Computed values

| Formula | System | Functional | Remark | Thermochemical threshold energy at 0 K [eV] |
|---|---|---|---|---|
| gas-phase dissociative electron attachment e⁻ + GaCl2(NMe2) → GaCl2 + NMe2⁻ | - | B2GP-PLYP-D3(BJ)//ωB97X-D3(BJ) | not checked against measurements | 2.78 |
| gas-phase dissociative ionization e⁻ + nPrCHO → CH2CHO + C2H5⁺ + 2 e⁻ | parent molecule: butanal | CCSD(T)//ωB97X-D3(BJ) | - | 11.58 |